Calculated properties

Calculations on the (010) surface plane of CaWO4 (calcium tungsten oxide) in P2/c, monoclinic (terminated by 2 O over Ca) with DFT-r2SCAN yield an outer atoms move out from slab middle (O) of 0.05 Å.